First-principles data

## wurtzite GaN [P63mc], substitutional Si impurity at the Ga site complexed with interstitial N, charge +1, spin 1/2, about Cs symmetry, nucleus: N with 4 Ga at 1.92 to 1.95 Å, 2.85 Å from the atom with the most spin, mean of 2 alike
HSE06 results
¹⁴N isotropic hyperfine coupling constant: 4.40 MHz
dipolar hyperfine coupling T of ¹⁴N (A∥ = A_iso + 2T): 1.23 MHz
¹⁴N NQCC: -0.66 MHz
asymmetry parameter of the electric-field-gradient (EFG) tensor: 0.52
integrated spin magnetization in the atom's Voronoi volume: 0.021 electrons
atomic s spin population ρ_s (PAW sphere): 0.002 electrons

## 2H-AlN, substitutional Ni impurity at the Al site, charge -2, spin 1/2, about Cs symmetry, nucleus: N with 3 Al at 1.81 to 1.83 Å and 1 Ni at 2.07 Å, 2.07 Å from the atom with the most spin, mean of 2 alike
PBEsol on HSE06 geometries results
¹⁴N isotropic hyperfine coupling constant: 2.27 MHz
dipolar hyperfine coupling T of ¹⁴N (A∥ = A_iso + 2T): 1.57 MHz
integrated spin magnetization in the atom's Voronoi volume: 0.025 electrons